DFT results

Y3Au2Ag3 (space group P-62m) by MS-PBEl -> calculated E_gap 0.00 eV
Pt4GeTe5 (space group R-3m), -1.2% (11-20) biaxial strain by HSE06 -> N(E) within ~0.2 eV of E_F 0.398 states/eV per atom
Zr4NO (space group I41md), -2% uniaxial strain along [001] by PBEsol (remark: doubtful: the average over energy may be far from the value at the Fermi level itself, and can even change the other way) -> N(E) within ~0.4 eV of E_F 0.496 states/eV per atom
Cr4Al2SiC (space group P-6m2), at 6 GPa by BEEF-vdW -> N(E) within ~0.4 eV of E_F 0.927 states/eV per atom, near-E_F spin polarization 1.38 %, highest spin magnetic moment among all atomic sites 0.427 μB
NiAs-type TiTe (space group P63/mmc), P = 3 GPa by HSE06 -> N(E) within ~0.2 eV of E_F 0.396 states/eV per atom, average band velocity magnitude at E_F 2.799 10⁵ m/s
In8Sn3 (space group C2/m) by PBEsol (remark: doubtful: the k-mesh, or the interpolation on it, may be too coarse) -> heat of formation -0.01 eV atom⁻¹
Ru7Ge3Si (space group P-6m2) by MACE-MPA-0 (machine-learned potential) -> heat of formation -0.05 eV atom⁻¹
L21 Ni2CuSn, -3% (111) biaxial strain by CHGNet 0.3.0 (machine-learned potential) -> strain energy 11.40 meV/atom, average in-plane normal stress (+ tensile, − compressive) -4.421 GPa
Zr3NbAl2C2 (space group P-3m1), P-3m1 site ordering, fraction of unlike pairs = 17% by PBEsol -> N(E) within ~0.4 eV of E_F 0.405 states/eV per atom, relative energy vs. P3m1 ordering -0.048 meV/atom
InSb3S3Te3 (space group Pm), at the lattice parameters of BiSb3S3Te3 by optB88-vdW -> calculated lowest direct bandgap 0.495 eV
spinel NiRh2S4 by MS-PBEl -> heat of formation -0.38 eV atom⁻¹
H4GeNCl3 (space group R3) by HSE06+D3 -> volume 18.4 Å3/atom
BaAgZn6 (space group P4/mmm) by WC -> volume 19.4 Å3/atom
CuCd2GaS4 (space group I-42m), [001] axis strained uniaxially by -0.5% by HSE06 -> lattice parameter a 5.616 Å, length of lattice vector c 11.21 Å, ρ 4.568 g/cc, average nearest-neighbor distance ⟨d_NN⟩ 2.367 Å, min. S–1NN distance 2.299 Å, maximum first-shell S–neighbour separation r_max 2.532 Å
CdIn7 (space group Fm-3m) by PBEsol -> heat of formation 0.01 eV atom⁻¹
AgCu (space group R-3m) by vdW-DF-cx -> N(E) within ~0.2 eV of E_F 0.284 states/eV per atom, average band velocity magnitude at E_F 12.26 10⁵ m/s